DFT results

Calculations on Li4SiO4 (space group Cmcm, orthorhombic) with r²SCAN yield a V/N of 8.9 Å^3/atom.
Calculations on MgLiBO3 (space group C2/c, monoclinic) with PBE0 yield a V/N of 9.5 Å^3/atom.
Calculations on Mn4NBr5 (space group P-3m1) with r2SCAN+U+rVV10 yield a V/N of 22.4 Å^3/atom.
Calculations on Ti5Se4 (space group I4/m, tetragonal) with PBE yield a V/N of 18.3 Å^3/atom.
With r2SCAN+rVV10, we obtain for CrPSe3 (space group C2/m, monoclinic) a V/N of 22.2 Å^3/atom.
With r2SCAN+rVV10, we obtain for Fe3NaO5 (space group C2/m, monoclinic) a V/N of 10.7 Å^3/atom.
With r2SCAN+rVV10, we obtain for HgTeI (space group P2_1/c, monoclinic) a V/N of 35.7 Å^3/atom.
Calculations on Pt3La5 (space group I4/mcm, tetragonal) with PBE yield a V/N of 28.0 Å^3/atom.